Calculated properties

formula	case	functional	remark	result
glassy Hf-La-Y-O-N (cation ratio Hf:La:Y = 70:23:7, N/(N+O) = 0.43)	-	r2SCAN+rVV10	a learned potential made the glass	clamped-ion relative permittivity 5.52; εs 26.5
glassy hafnium germanium oxide (Ge/(Hf+Ge) = 0.07)	-	r2SCAN+rVV10	a learned potential made the glass	density d 9.00 g/cm³
glassy Si-Ca-Al-O-N (cation ratio Si:Ca:Al = 79:15:6, N/(N+O) = 0.23)	-	r2SCAN with HSE06's shift	a learned potential made the glass	theoretical optical band gap (Tauc) 5.735 eV; RI at 633 nm 1.650
glassy Pb–Ge–As–Se (11.4 at.% Pb, 4.3 at.% Ge, 25.7 at.% As and 58.6 at.% Se)	-	r2SCAN+rVV10	a learned potential made the glass; this method failed its lab check; its conductivities tend to be low	Allen-Feldman thermal conductivity at 100 K 0.138 W/m-K; Allen-Feldman thermal conductivity at 150 K 0.146 W/m-K; Allen-Feldman thermal conductivity at 200 K 0.150 W/m-K; Allen-Feldman thermal conductivity at 250 K 0.151 W/m-K; Allen-Feldman thermal conductivity at 400 K 0.153 W/m-K; Allen-Feldman thermal conductivity at 500 K 0.154 W/m-K
glassy Bi0.66Pb0.34Ox	-	r2SCAN+rVV10	a learned potential made the glass; the cells have voids	mean Born effective charge of bismuth 3.67 e; mean Born effective charge of oxygen -2.52 e; mean Born effective charge of lead 2.76 e
amorphous Si27Ge13Te60	-	r2SCAN with HSE06's shift	a learned potential made the glass; this method failed a lab check: Tauc gap, between like materials	theoretical optical band gap (Tauc) 1.000 eV
amorphous N42W41Si17	-	r²SCAN	a learned potential made the glass; this method failed its lab check	κe + κL at 600 K 3.61 W/m-K
glassy Si0.5B0.22Y0.18Al0.1Ox	-	r2SCAN+rVV10	a learned potential made the glass	harmonic cV at 100 K 0.254 J g⁻¹ K⁻¹; harmonic cV at 150 K 0.387 J g⁻¹ K⁻¹; harmonic cV at 200 K 0.497 J g⁻¹ K⁻¹; harmonic cV at 250 K 0.589 J g⁻¹ K⁻¹; harmonic cV at 300 K 0.665 J g⁻¹ K⁻¹; harmonic cV at 400 K 0.780 J g⁻¹ K⁻¹
melt-quenched amorphous Ti–Zr–Al (47 at.% Ti, 27 at.% Zr and 26 at.% Al)	-	r²SCAN	a learned potential made the glass; some cells are partly ordered	300 K resistivity by the Kubo-Greenwood (KG) method 192 micro-ohm cm
glassy Sb–Te–S (33 at.% Sb, 31 at.% Te and 36 at.% S)	-	r2SCAN+rVV10	a learned potential made the glass; this method failed its lab check; its conductivities tend to be low	Allen-Feldman thermal conductivity at 100 K 0.147 W/m-K; Allen-Feldman thermal conductivity at 150 K 0.156 W/m-K; Allen-Feldman thermal conductivity at 200 K 0.161 W/m-K; Allen-Feldman thermal conductivity at 250 K 0.163 W/m-K; Allen-Feldman thermal conductivity at 400 K 0.166 W/m-K; Allen-Feldman thermal conductivity at 500 K 0.167 W/m-K
glassy strontium-titanium-oxygen (20 at.% Sr, 20 at.% Ti and 60 at.% O)	In_Ti center	HSE	this method failed its lab check; a learned potential made the glass; the carrier often lies away from the defect	site-to-site standard deviation of the ε(-1/-2) transition level relative to the valence band maximum 0.32 eV
glassy Si–As–Te–S (15 at.% Si, 5 at.% As, 50 at.% Te and 30 at.% S)	-	r2SCAN+rVV10	a learned potential made the glass; the alloy has partly unmixed; this method failed its lab check; its conductivities tend to be low	Allen-Feldman thermal conductivity at 100 K 0.119 W/m-K; Allen-Feldman thermal conductivity at 150 K 0.127 W/m-K; Allen-Feldman thermal conductivity at 200 K 0.130 W/m-K; Allen-Feldman thermal conductivity at 250 K 0.133 W/m-K; Allen-Feldman thermal conductivity at 400 K 0.136 W/m-K; Allen-Feldman thermal conductivity at 500 K 0.137 W/m-K
glassy Nb0.4Ta0.3Ti0.3Ox	-	r2SCAN+rVV10	a learned potential made the glass	mean Born effective charge of niobium 6.36 e; mean Born effective charge of oxygen -2.60 e; mean Born effective charge of tantalum 6.55 e; mean Born effective charge of titanium 5.34 e
glassy Zr-Hf-La-O-N (cation ratio Zr:Hf:La = 56:37:7, N/(N+O) = 0.35)	-	r²SCAN	a learned potential made the glass	low-frequency dielectric constant 25.106
glassy As–Se (7 at.% As and 93 at.% Se)	-	r2SCAN+rVV10	a learned potential made the glass	mean Born effective charge of arsenic 1.46 e; mean Born effective charge of selenium -0.10 e
glassy Bi0.69Si0.16Nb0.15Ox	-	r2SCAN with HSE06's shift	a learned potential made the glass	theoretical optical band gap (Tauc) 3.507 eV; RI at 633 nm 2.240
glassy Si0.457C0.543:H (30 at.% H, mass density 2.002 g cm⁻³)	-	r2SCAN+rVV10	a learned potential made the glass	E 120.984 GPa; avg. bond length 1.893 Å; energy of formation 0.075 eV atom⁻¹; p -3.891 GPa
glassy Sn0.68Zn0.14Hf0.12Ge0.06Ox	-	r2SCAN+rVV10	a learned potential made the glass; this method failed its lab check; its conductivities tend to be low	Allen-Feldman thermal conductivity at 100 K 0.425 W/m-K; Allen-Feldman thermal conductivity at 150 K 0.572 W/m-K; Allen-Feldman thermal conductivity at 200 K 0.676 W/m-K; Allen-Feldman thermal conductivity at 250 K 0.750 W/m-K; Allen-Feldman thermal conductivity at 400 K 0.867 W/m-K; Allen-Feldman thermal conductivity at 500 K 0.903 W/m-K
glassy In–Ge–Se (6 at.% In, 46 at.% Ge and 48 at.% Se)	-	r2SCAN+rVV10	a learned potential made the glass	mean Born effective charge of germanium 1.78 e; mean Born effective charge of indium 3.08 e; mean Born effective charge of selenium -2.09 e
glassy Zr0.58Ta0.3Nb0.12Ox	-	r2SCAN+rVV10	a learned potential made the glass; this method failed its lab check; its conductivities tend to be low	Allen-Feldman thermal conductivity at 600 K 1.05 W/m-K
glassy Si0.6Al0.4Ox	-	r2SCAN+rVV10	a learned potential made the glass; this method failed its lab check; its conductivities tend to be low	Allen-Feldman thermal conductivity at 100 K 0.435 W/m-K; Allen-Feldman thermal conductivity at 150 K 0.623 W/m-K; Allen-Feldman thermal conductivity at 200 K 0.758 W/m-K; Allen-Feldman thermal conductivity at 250 K 0.857 W/m-K; Allen-Feldman thermal conductivity at 400 K 1.03 W/m-K; Allen-Feldman thermal conductivity at 500 K 1.09 W/m-K
glassy Zn0.74Mg0.15Ge0.11Ox	-	r2SCAN+rVV10	a learned potential made the glass	300 K min. thermal conductivity (Cahill-Pohl) 0.98 W/m-K; high-temperature minimum thermal conductivity (Cahill model) 1.1 W/m-K; speed of sound (longitudinal) 5.36 km s⁻¹; shear sound velocity 2.64 km s⁻¹
amorphous Si42B31Y27 oxynitride with 48% N	-	r2SCAN with HSE06's shift	a learned potential made the glass	theoretical optical band gap (Tauc) 4.432 eV; RI at 633 nm 1.891
glassy Ge–Te–S (31 at.% Ge, 33 at.% Te and 36 at.% S)	-	r2SCAN+rVV10	a learned potential made the glass	harmonic cV at 500 K 0.318 J g⁻¹ K⁻¹; harmonic cV at 600 K 0.321 J g⁻¹ K⁻¹